DFT results

r2SCAN predicts that ordered NbW0.5Mo0.5S4 [#25] (ε_biax = +2% in the (010) plane, all other strains zero) has an electronic DOS in a window of about ±0.4 eV centered on the Fermi energy of 0.386 states/eV per atom.

RPBE gives AlCo6Ge3Si3 [P-6m2] (at 3 GPa) a calculated bandgap of 0.00 eV.

PBEsol gives Ag3Au3Sn2 [#6] an electronic DOS in a window of about ±0.2 eV centered on the Fermi energy of 0.297 states/eV per atom.

HSE03 gives Ba2TiSnO6 [#123] (at 8 GPa) a calculated bandgap of 4.24 eV.

LDA gives a two-dimensional structure of GST-124 (uniaxial ε = +1% along the shortest lattice translation) (remark: doubtful) an E_vac − E_VBM of 4.83 eV.

PBEsol predicts that ordered CuIn0.5Ga0.5O2 [#164] ([0001] axis strained uniaxially by -2%) has a mean lateral strain ε_lat of 0.863 %.

HSE06@PBE gives Ga8Se5S3 [P3m1] a calculated bandgap of 1.61 eV.

LDA predicts that PdCu2O4 [I41/a] has a volume per atom of 9.8 A^3/atom.